carbon dangling bond back-bonded to three silicon atoms near the interface of SiO2 with the (11-20) face of 4H-SiC, 0.9 Å on the 4H-SiC side of interface 1; HSE06 (remark: one site in one model; one charge is only metastable; this method failed its lab check); thermodynamic transition level ε(+1/0) relative to the 4H-SiC valence band maximum: -0.14 eV; E_CBM − ε(+1/0) in 4H-SiC: 3.27 eV; +1/0 CTL referenced to the VBM of amorphous SiO2: 2.27 eV; trap depth below the conduction band of amorphous SiO2, +1/0 transition: 5.21 eV